DFT results

| Formula | Space group | Theory | Debye characteristic temperature from elastic data [K] |
|---|---|---|---|
| Rb3BrI2 | P-3m1 | BLYP | 118.9 |